hafnon (HfSiO4), vacancy–silicon complex (V_{O}–Si_{Hf}), charge +1, spin 1/2, about Cs symmetry, nucleus: Hf with 8 O at 2.10 to 2.28 Å, 3.65 Å from the atom with the most spin / HSE (remark: this charge is never the stable one) / net spin on the atom (in its Voronoi cell) 0.011 electrons / net s spin on the atom (in its PAW sphere) 0.001 electrons / net p spin on the atom (in its PAW sphere) 0.001 electrons / net d spin on the atom (in its PAW sphere) 0.009 electrons
subsurface carbon occupying an interstitial position in Sc-terminated ScSi(010), axes c < a < b, 1.7 C atoms/nm², most stable site 2.15 to 4.3 Å deep / rev-vdW-DF2 (remark: this method missed its lab check on pure metals; run without spin, though it may be magnetic) / absorption energy (C taken from gaseous CH4 minus 2 H2, negative if exothermic) 1.91 eV / energy relative to C on the surface -0.53 eV